Computed values

Within DFT-r2SCAN, Au substituting for Ti in corundum-type Ti2O3 (R-3c) (6.25% Au) is found to have a cell length a of 5.115 angstrom, a c-axis lattice parameter of 13.86 angstrom, a mean distance between the dopant and its 6 nearest neighbours of 2.482 angstrom and a change in average atomic volume of 1.460 %.
A Nb-on-Ti substitution in CuCo₃TaTi (R3m) (1 of 4 replaced) was studied in DFT-PBEsol, where its DOS within ~0.4 eV of EF equals 1.329 states/eV per atom.
Within DFT-HSE06, the (100) surface of Ga5PAs4 (I-4m2) (7.9 Å film) is found to have an ionisation energy of 5.45 eV.
Within r2SCAN+rVV10, CrMo3C2N2 (P3m1) (remark: doubtful: it includes the strain energy of another functional's geometry) is found to have a heat of formation of -0.33 eV per atom.
A Mg-on-Si substitution (site 9 of 11) in Ge₄Si₁₁C (Pm) (1 of 22 replaced) was studied in DFT-r2SCAN (remark: doubtful: the cell, or its vacuum, may be too small for this result), where its DOS within ~0.4 eV of EF equals 0.084 states/eV per atom.
Within DFT-r2SCAN, the double perovskite PtLa₂MgO₆(010) surface (slab thickness = 11.3 Å) is found to have a surface energy γ of 1.60 J m-2.
Within PET-MAD-S 1.6 (machine-learned potential), the BiTi₂(100) surface (I4/mmm) (slab thickness = 4.1 Å) (remark: doubtful: the cells may differ in a second way, such as a distortion that only some of them made, so their differences needn't come from the stated change) is found to have a surface energy γ of 1.30 J m-2.
Within rVV10, BiTeSe4 (P-1) is found to have a DOS within ~0.2 eV of EF of 0.557 states/eV per atom.
Within DFT-PBEsol, the (110) surface of TaPt2Si3 (Pmc21) (10.0 Å film) is found to have a DOS within ~0.2 eV of EF of 0.396 states/eV per atom.
Ga₆Cu₆Zr (Immm) was studied in MACE-MPA-0 (machine-learned potential), where its bulk modulus equals 108 GPa.
Cu₂Sr₂GeSi (P4mm) was studied in DFT (LDA), where its DOS within ~0.4 eV of EF equals 0.508 states/eV per atom.
Within HSE06+D3(BJ), a sheet of ZrSnSe4 (Cmc21) (1 layer) is found to have an ionisation energy of 5.38 eV.
Within DFT-PBEsol, the Co₄Fe₂CGe₂(101) surface (I4/mmm) (slab thickness = 12.4 Å) (remark: doubtful) is found to have a surface energy γ of 2.10 J m-2.
A Pb-on-Na substitution in NaRbS (P4/nmm) (1 of 8 replaced) was studied in WC, where its calculated widest DOS gap near the Fermi level EF equals 1.917 eV and its calculated HOMO-LUMO energy gap ΔEHL equals 0.000 eV.
Within DFT-HSE06, the CrNaSe₂(11-20) surface (R3m) (slab thickness = 9.3 Å) is found to have an E_vac − E_CBM of 4.10 eV.
Within vdW-DF2, the Mn₂TaB₄(010) surface (Immm) (slab thickness = 4.7 Å) is found to have a magnetic moment per atom of 0.51 μB/atom.